Computed values

When the (110) surface of TaWN2 (space group Cmc21) (12.2 Å film) is calculated with r²SCAN, the nearest-neighbor distance averaged over all atoms is 2.125 Å, the slab thickness between the outermost nuclei is 11.01 Å and the minimum interatomic distance is 2.017 Å. When the (001) surface of ferberite (FeWO4) (space group P2/c) (4.9 Å film) is calculated with r²SCAN, the nearest-neighbor distance averaged over all atoms is 1.802 Å, the slab thickness between the outermost nuclei is 4.293 Å and the minimum interatomic distance is 1.773 Å. We ran GGA-PBEsol on CaMnSb2(100) surface (space group P4/nmm, No. 129) (thickness t = 8.6 Å) (remark: not the ground state) and found that its nearest-neighbor distance averaged over all atoms is 2.743 Å, its slab thickness between the outermost nuclei is 6.590 Å and its minimum interatomic distance is 2.484 Å. We ran HSE on CdZnSeTe(010) surface (space group Cc, No. 9) (thickness t = 8.6 Å) and found that its nearest-neighbor distance averaged over all atoms is 2.536 Å, its slab thickness between the outermost nuclei is 7.193 Å and its minimum interatomic distance is 2.423 Å.